Crystal, Symmetry, Functional, Spectral reflectance R(λ) at 450 nm [%], Spectral reflectance R(λ) at 550 nm [%], Spectral reflectance R(λ) at 633 nm [%], Spectral reflectance R(λ) at 650 nm [%]
CsCl-type DyMg, -, r2SCAN meta-GGA, 57, 55, 55, 54
LaMg₃Pd₂, P6/mmm, r2SCAN meta-GGA, 52, 62, 67, 69